Calculated properties

At the r²SCAN level, Ag2 Li1 O4 V1 (space group Pmn2_1) shows a formation energy from the elements of -1.6 eV/atom.
According to r²SCAN+U+rVV10, FeCl2F (space group Immm) has a ρ of 2.91 g/cm^3 and a decomposition energy (negative if stable) of 114 meV atom⁻¹.
According to r²SCAN, a (106)-oriented surface of As2 Mn2 O2 Sr2 Zn1 (space group I4/mmm) (remark: may be polar) has a specific surface energy of 1.2 J m⁻².
At the r²SCAN+U+rVV10 level, FeOBr (iron oxybromide) (space group Pmmn) shows a modulus of rigidity of 27 GPa and a modulus of elasticity in tension of 67 GPa.
According to r²SCAN, Ca1 Cu4 O3 (space group Pmma) has a formation energy from the elements of -1.2 eV/atom.
According to r²SCAN, Ge3 La2 V2 (space group Pm) has a largest atomic magnetic moment of 1.21 Bohr magnetons, a Js of 0.00 T, an abs((N_↑ − N_↓)/(N_↑ + N_↓)) at EF of 0.00 % and an E(lowest non-FM order) − E(FM) of -18 meV per magnetic atom.
According to HSE06, Cu1 Fe3 O6 (space group Ia-3) has a largest atomic magnetic moment of 3.97 Bohr magnetons and a Js of 0.00 T.
According to r²SCAN, CaNiAu5As3 (space group P21/c) has a volume per atom of 19 Å^3/atom.
At the r²SCAN+U level, O9 Sr3 Tc1 Ti2 (space group C2/m) shows a magnetic moment per atom of 0.0 μ_B/atom.
According to r²SCAN+U, Cu1 O6 Sr2 Ta1 (space group Fm-3m) has a magnetic moment per atom of 0.0 μ_B/atom.
According to r²SCAN, CoNiAl3 (space group P-4c2) has a ρ of 5.05 g/cm^3, a cohesive energy Ec of 4.35 eV/atom and a Fermi-level density of states of 0.216 per eV per atom.
According to r²SCAN, Al1 Ge3 Mo1 N5 (space group Pca2_1) has a magnetic moment per atom of 0.0 μ_B/atom.
At the r²SCAN+DMFT on the frontier bands at 600 K level, Mg1 O3 V1 (space group Cmcm) shows a single-axis instantaneous local moment (frontier-band DMFT) of 1 Bohr magnetons.
At the r²SCAN level, Fe1 Pd3 Si2 (space group P2_1/m) shows a modulus of rigidity of 52 GPa and a modulus of elasticity in tension of 144 GPa.
According to r²SCAN, B2 HfCo (space group Pm-3m) has a ρ of 12.39 g/cm^3, a decomposition energy (negative if stable) of -169 meV atom⁻¹, a cohesive energy Ec of 5.96 eV/atom and a Fermi-level density of states of 0.38 per eV per atom.
According to r²SCAN+rVV10, O6 Sn1 Ti1 Y2 (space group P2_1/m) has a calculated bandgap of 2.5 eV.
According to r²SCAN, Mn3 N4 W1 (space group Pmn2_1) has a volume per atom of 13 Å^3/atom.
At the r²SCAN+rVV10 level, (BF3)(PF3) (space group P212121) shows a calculated lowest direct bandgap of 6.02 eV.
According to r²SCAN, ordered Co2Ge0.5Si0.5 (space group Pbam) has a ρ of 8.46 g/cm^3, a decomposition energy (negative if stable) of 53 meV atom⁻¹, a cohesive energy Ec of 4.72 eV/atom and a Fermi-level density of states of 0.52 per eV per atom.
According to PBEsol+DMFT at 600 K with a fixed double counting, paramagnetic, Fe1 Ge1 H1 Y1 (space group P4/nmm) (double counting: fixed, bands: pbesol, kelvin: 600) has an Eg (DMFT, paramagnetic) of 0.0 eV, a DMFT mass enhancement of 2.15, a γ_DMFT per f.u. of 15.9 mJ/(mol K²), a largest long-lived local moment along one axis in paramagnetic DMFT of 0.97 Bohr magnetons and a highest DMFT-calculated instantaneous local moment along the quantization axis of 1.96 Bohr magnetons.
According to r²SCAN+rVV10, O8 Se4 Te2 Zn6 (space group P2_1) has a ρ of 5.10 g/cm^3, a decomposition energy (negative if stable) of 79 meV atom⁻¹ and a cohesive energy Ec of 3.54 eV/atom.
At the r²SCAN level, La1 Mn1 Ni2 (space group Pmmn) shows a formation energy from the elements of -0.3 eV/atom.
At the r²SCAN level, Co2 Ga1 Sc1 (space group Fm-3m) (nonmagnetic calculation) shows a ρ of 7.50 g/cm^3 and a Fermi-level density of states of 0.142 per eV per atom.
At the r²SCAN+rVV10 level, Y2ZrGeTe6 (space group Cm) shows a formation energy from the elements of -1.1 eV/atom.